| Crystal | Space group | Case | Theory | Remark | Result |
|---|---|---|---|---|---|
| Sn2Ge3STe4 | Cm | - | MACE-MPA-0 (machine-learned potential) | - | average volume per atom 29.1 Å^3/atom |
| Ti4Co | I4/m | - | AM05 | - | near-Fermi-level density of states (DOS, window half-width ≈ 0.4 eV) 1.368 states/eV per atom |
| Co3PdNi2 (110) | P4/mmm | 3.5 Å thick film | HSE06 | doubtful: the cells may be in different spin or electronic states, so their differences needn't come from the stated change | E_vac − E_F 4.42 eV |
| Sn4GeS5Se5 | Cm | two-dimensional crystal, number of layers: 1 | r²SCAN+rVV10 | - | cleavage energy E_cl 0.28 J/m^2 |
| Cu2ZnAsS4 | I-42m | S-site Te, 1 of 16 replaced | LDA | doubtful: it includes the strain energy of another functional's geometry | ΔE_sub 1.03 eV |
| Ti3Cu4Ge2 (10-10) | P-62m | 21.2 Å thick film | HISS | - | calculated band gap E_g 0.00 eV |
| MgHgS2 (010) | Pna2_1 | 8.1 Å thick film | TM | doubtful: it includes the strain energy of another functional's geometry | surface formation energy 0.42 J/m^2 |
| IrGeP | Pmn2_1 | - | PET-OMat-S (machine-learned potential) | - | bulk elastic modulus 162 GPa |